Simulation summary

| Compound | System | Method | Remark | Reaction energy per molecule relative to the uncoated surface and gas-phase molecules (negative = favorable) [eV] |
|---|---|---|---|---|
| uncoated AlN(10$\bar{1}$0) substrate | ordered monolayer of the amine C12H27N (R-NH2 → RNH2*, R = dodecyl), 2.59 molecules per nm², 2 per cell | optB88-vdW on rev-vdW-DF2 geometries | not checked against measurements; protons moved, so the layer isn't quite the equation's product | -3.86 |
| unmodified iridium (111) | ordered monolayer of the alcohol C4H10O (R-OH → RO* + ½ H2, R = butyl), 5.24 molecules per nm², 1 per cell | r2SCAN+rVV10 on rev-vdW-DF2 geometries | not checked against measurements; a thicker slab probably binds a little more strongly | -0.37 |
| bare MgO(100) | ordered monolayer of the thiol C8H18S (R-SH → RS* + H*, R = octyl, H* on a surface anion), 3.25 molecules per nm², 2 per cell | optB88-vdW on rev-vdW-DF2 geometries | not checked against measurements; protons moved, so the layer isn't quite the equation's product | -1.43 |
| unpassivated (010) face of β-Ga$_2$O$_3$ | ordered monolayer of the alcohol C10H5F17O (R-OH → RO* + H*, R = 1H,1H,2H,2H-perfluorodecyl, H* on a surface anion), 2.91 molecules per nm², 2 per cell | r2SCAN+rVV10 on rev-vdW-DF2 geometries | not checked against measurements; the uncoated surface has a lower, rebuilt form | -3.06 |